Compound & Symmetry & Case & Method & VBM depth below vacuum [eV] \\
\hline
(11-20)-oriented AsCdGeP surface & R3m, no. 160 & 8.2 Å thick layer & PBE & 5.06 \\